As substituting for Se in a sheet of GeSSe (12.5% As) was studied in LDA, where its theoretical energy separation between the highest filled and lowest empty states equals 0.000 eV.
The (10-10) surface of SrCa2MgAu4 [R-3m] (4.3 Å film) was studied in HSE06, where its theoretical electronic band gap equals 0.0 eV.